Calculated properties

CoCuSn4 (P4/mmm) by r²SCAN => volume 20.5 A^3/atom
Fr2ZnCdSb2 (Amm2) by HSE06 => volume 40.4 A^3/atom